Simulation summary

ωB97X-D3(BJ) predicts that an intermediate of the gas-phase ligand exchange BCl3 + Al(N(CH3)2)3 → BCl2N(CH3)2 + Al(N(CH3)2)2Cl (singlet, with both the old and the new bonds) has a length of the B–Cl bond that is cleaved in the reaction of 2.02 Å, a MBO(B–Cl) for the bond broken during the reaction of 0.74, a length of the Al–N bond that is cleaved in the reaction of 1.99 Å, a MBO(Al–N) for the bond broken during the reaction of 0.65, a r(B–N) for the bond made in the reaction of 1.56 Å and a B-N MBO (bond formed on reaction) of 0.91.

ωB97X-D3(BJ) predicts that the product adduct in the gas-phase ligand-exchange reaction of BCl3 with AlH3 to give BHCl2 and AlH2Cl (singlet) has a length of the B–Cl bond that is cleaved in the reaction of 3.86 Å, a MBO(B–Cl) for the bond broken during the reaction of 0.00, a length of the Al–H bond that is cleaved in the reaction of 3.28 Å, a MBO(Al–H) for the bond broken during the reaction of 0.00, a r(B–H) for the bond made in the reaction of 1.19 Å and a B-H MBO (bond formed on reaction) of 0.99.

ωB97X-D3(BJ) gives gaseous BCl(OiPr)⁺ (singlet, cation of: chloro(isopropoxo)boron) a B–Cl interatomic distance of 1.641 Å, a B–O interatomic distance of 1.222 Å and an angle between the B–Cl and B–O bonds of 178 degrees.

PBE0-D3(BJ) predicts that gaseous BCl2(NC4H8) (NC4H8: pyrrolidino) has a d(B-Cl), centre to ligand of 1.767 Å, a d(B-N), centre to ligand of 1.381 Å, an IAO atomic charge at the B centre of 0.22 e and a q(B) of the central atom from Bader analysis of 2.11 e.

ωB97X-D3(BJ) gives the product adduct in the gas-phase ligand-exchange reaction of IrCl(CO)3 with BH3 to give IrH(CO)3 and BH2Cl (singlet) a r(B–Cl) for the bond made in the reaction of 1.82 Å and a B-Cl MBO (bond formed on reaction) of 1.12.

ωB97X-D3(BJ) gives the transition state for the gas-phase protolysis reaction BCl3 + CH3CH(CH3)OH → BCl2OCH(CH3)2 + HCl (singlet path) a breaking boron–chlorine bond distance of 2.35 Å, a Mayer bond order (MBO) of the B–Cl bond being broken of 0.54, a breaking hydrogen–oxygen bond distance of 1.20 Å, a Mayer bond order (MBO) of the H–O bond being broken of 0.40, a length of the forming B–O bond of 1.46 Å and a Mayer bond order between the bond-forming B and O atoms of 0.96.

ωB97X-D3(BJ) predicts that the saddle point for the gas-phase RhCl(CO)2 + BH3 → RhH(CO)2 + BH2Cl ligand-exchange reaction (singlet path, step 2 of 2) has a r(B–Cl) for the bond made in the reaction of 1.86 Å and a B-Cl MBO (bond formed on reaction) of 0.99.

ωB97X-D3(BJ) predicts that the saddle point for the gas-phase MoOCl3 + BH3 → MoH(O)Cl2 + BH2Cl ligand-exchange reaction (doublet path, step 2 of 2) has a r(B–Cl) for the bond made in the reaction of 1.81 Å and a B-Cl MBO (bond formed on reaction) of 1.11.

ωB97X-D3(BJ) gives the product complex of the gas-phase ligand exchange BCl3 + AlI3 → BCl2I + AlClI2 (singlet) a length of the B–Cl bond that is cleaved in the reaction of 4.19 Å, a MBO(B–Cl) for the bond broken during the reaction of 0.00, a length of the Al–I bond that is cleaved in the reaction of 2.76 Å, a MBO(Al–I) for the bond broken during the reaction of 0.49, a r(B–I) for the bond made in the reaction of 2.14 Å and a B-I MBO (bond formed on reaction) of 1.14.

ωB97X-D3(BJ) predicts that gaseous BClI⁺ (singlet, cation of: chloroiodoboron) has a B–Cl interatomic distance of 1.617 Å, a B–I interatomic distance of 1.959 Å and an angle between the B–Cl and B–I bonds of 180 degrees.

ωB97X-D3(BJ) predicts that the saddle point for the gas-phase BCl3 + BH3 → BHCl2 + BH2Cl ligand-exchange reaction (singlet path, step 1 of 2) has a r(B–Cl) for the bond made in the reaction of 2.29 Å and a B-Cl MBO (bond formed on reaction) of 0.35.

ωB97X-D3(BJ) gives gaseous BCl(NH3)⁻ (doublet, in loosely held pieces, anion of: amminechloroboron) (remark: the ion is at best metastable) a B–Cl interatomic distance of 4.217 Å and a B–N interatomic distance of 1.596 Å.

ωB97X-V gives an intermediate of the gas-phase ligand exchange Ni(tmeda)Cl2 + BH3 → NiH(tmeda)Cl + BH2Cl (triplet, with both the old and the new bonds; tmeda: tetramethylethylenediamine) a r(B–Cl) for the bond made in the reaction of 1.98 Å and a B-Cl MBO (bond formed on reaction) of 0.69.

ωB97X-D3(BJ) gives an intermediate species in the vapor-phase ligand exchange of YCl3 with BH3 producing YHCl2 and BH2Cl (singlet, with both the old and the new bonds) a r(B–Cl) for the bond made in the reaction of 1.98 Å and a B-Cl MBO (bond formed on reaction) of 0.72.

ωB97X-D3(BJ) gives the saddle point for the gas-phase MoCl5 + BH3 → MoHCl4 + BH2Cl ligand-exchange reaction (doublet path, step 2 of 2) a r(B–Cl) for the bond made in the reaction of 1.77 Å and a B-Cl MBO (bond formed on reaction) of 1.13.

ωB97X-D3(BJ) gives the transition state of the gas-phase ligand exchange BCl3 + AlI3 → BCl2I + AlClI2 (singlet path, step 2 of 2) a length of the B–Cl bond that is cleaved in the reaction of 2.50 Å, a MBO(B–Cl) for the bond broken during the reaction of 0.32, a length of the Al–I bond that is cleaved in the reaction of 2.68 Å, a MBO(Al–I) for the bond broken during the reaction of 0.61, a r(B–I) for the bond made in the reaction of 2.22 Å and a B-I MBO (bond formed on reaction) of 0.97.

ωB97X-D3(BJ) gives the saddle point for the gas-phase SiH2Cl2 + BH3 → SiH3Cl + BH2Cl ligand-exchange reaction (singlet path) a length of the forming B–Cl bond of 1.94 Å and a Mayer bond order between the bond-forming B and Cl atoms of 0.76.

ωB97X-D3(BJ) gives the transition state of the gas-phase protolysis BCl3 + NH3 → BCl2NH2 + HCl (singlet path) a breaking boron–chlorine bond distance of 2.57 Å, a Mayer bond order (MBO) of the B–Cl bond being broken of 0.39, a breaking hydrogen–nitrogen bond distance of 1.24 Å, a Mayer bond order (MBO) of the H–N bond being broken of 0.47, a length of the forming B–N bond of 1.51 Å and a Mayer bond order between the bond-forming B and N atoms of 1.06.

ωB97X-D3(BJ) predicts that the gas-phase reaction between WO2Cl2 and BCl3 yielding the addition product WO(BCl2O)Cl3 has a d(B–Cl) of the broken bond in the product of 3.41 Å, a B-Cl Mayer BO (cleaved bond, product) of 0.00, a W-Cl distance in the product (new bond) of 2.29 Å, a Mayer bond order of the new W-Cl bond in the product of 1.11, a B-O distance in the product (new bond) of 1.34 Å and a Mayer bond order of the new B-O bond in the product of 1.33.

ωB97X-D3(BJ) gives the saddle point for the gas-phase SiCl(CH3)3 + BH3 → SiH(CH3)3 + BH2Cl ligand-exchange reaction (singlet path) a length of the forming B–Cl bond of 1.95 Å and a Mayer bond order between the bond-forming B and Cl atoms of 0.75.

ωB97X-D3(BJ) gives an intermediate species in the vapor-phase ligand exchange of ScCl3 with BH3 producing ScHCl2 and BH2Cl (singlet, with both the old and the new bonds) a r(B–Cl) for the bond made in the reaction of 1.98 Å and a B-Cl MBO (bond formed on reaction) of 0.74.

ωB97X-D3(BJ) gives gaseous BCl (name: boron monochloride) a B–Cl interatomic distance of 1.716 Å.

ωB97X-D3(BJ) gives the WOCl4 + BCl3 → W(BCl2O)Cl5 addition transition state in the gas phase (singlet path, step 1 of 2) a length of the B–Cl bond that is cleaved in the reaction of 1.82 Å, a MBO(B–Cl) for the bond broken during the reaction of 1.05, a r(W–Cl) for the bond made in the reaction of 2.78 Å, a W-Cl MBO (bond formed on reaction) of 0.31, a r(B–O) for the bond made in the reaction of 2.12 Å and a B-O MBO (bond formed on reaction) of 0.24.

ωB97X-D3(BJ) gives gaseous BCl3(SMe2) (name: trichloro(dimethyl sulfide)boron) a centre-to-ligand B–Cl distance of 1.823 Å, a B–S interatomic distance of 1.988 Å, a θ_min(Cl–B–Cl) of 113 degrees, a max. bond angle Cl-B-Cl of 114 degrees, a minimum bond angle θ(Cl–B–S) of 103 degrees and a widest Cl–B–S angle of 109 degrees.